Calculated properties

Q: What does r2SCAN meta-GGA give for Be on Si's site next to interstitial O in 4H-SiC [P63mc] (4H polytype, charge -2, Cs symmetry, local vibrational mode: the 4th highest of 5, mostly of atoms other than the defect's O and Be, in a phonon gap)?
A: The kinetic energy fraction of the mode localised on the largest contributor of the 3 C neighbours at 1.87 Å from the defect Be is 0.48, the 2nd highest kinetic energy distribution (KED) fraction among the 3 carbon atoms 1.87 Å from the defect's beryllium is 0.09, the fractional contribution of the defect's beryllium atom to the kinetic energy of the mode is 0.07, the fraction of the mode's kinetic energy on a C atom 1.87 Å from the defect's Be atom (3rd largest fraction among 3 such atoms) is 0.05 and the mode KE fraction on one C (1.42 Å from defect O) is 0.03.

Task: estimate the RPBE result for an isolated Cu adatom on Ta(110) with 25% Si in the top layer (remark: the same calculation in r2SCAN+rVV10 missed its lab check on metal adatoms; the added element's arrangement is assumed).
Answer: adatom adsorption energy, E_ads = E(slab+atom) − E(slab) − E(atom) -3.236 eV

Q: What does r²SCAN+rVV10 give for the reaction O-H* + SiMe3(NMe2) → O-SiMe3* + HNMe2 (first ligand exchange) on Si0.5Ge0.5(100), with OH on each dimer's Si and H on its Ge, on alternate sides of the row (1.22 nm² cell) (remark: one random arrangement of the alloy)?
A: The R(H-N) in the transition-state geometry, new bond is 1.04 Å, the R(Si-O) in the transition-state geometry, new bond is 2.31 Å, the transition-state interatomic distance of the O–H bond broken in the reaction is 1.69 Å, the transition-state interatomic distance of the Si–N bond broken in the reaction is 1.90 Å and the lower limit of the transition-state imaginary frequency is 98 1/cm.

Task: estimate the PBEsol on rescaled r²SCAN geometries (VASP) result for As_P at the ISF on the (111) plane in GaP [F-43m] (charge 0, relative to its site in the bulk) (remark: not checked against measurements).
Answer: site energy at 0.4 Å from the fault center toward the anion face (hexagonal stacking) -0.008 eV and E_seg (hexagonal stacking, 2.8 Å from the fault midplane toward the cation face) -0.008 eV